Computed values

a 3-layer stack of H-MoTe2 in AbA BcB CaC stacking, sites lettered from the bottom, anions in capitals
functional: optB86b-vdW
remark: not checked against measurements
VBM relative to the vacuum level above: -5.031 eV
conduction band edge with respect to the vacuum level above the slab: -4.122 eV

bare Cu(111), C atom (in C5H5; bonded to H and 2 C) of the adsorbed product of the step RuCp2 → Ru(C5H5)* + C5H5*, coverage 1.14 per nm²
functional: r2SCAN ΔSCF on r2SCAN+rVV10 geometries
remark: not checked against measurements; the product may have lower forms
C 1s XPS chemical shift vs. C bonded to H, 2 C and Ru in RuCp2 vapor with the work function of the adsorbate-free surface added: -0.99 eV
initial-state part of the C 1s shift (relative to C bonded to H, 2 C and Ru in gaseous RuCp2, after adding the adsorbate-free surface's work function): 1.53 eV
final-state (screening) part of the C 1s shift (relative to C bonded to H, 2 C and Ru in gaseous RuCp2, after adding the adsorbate-free surface's work function): -2.52 eV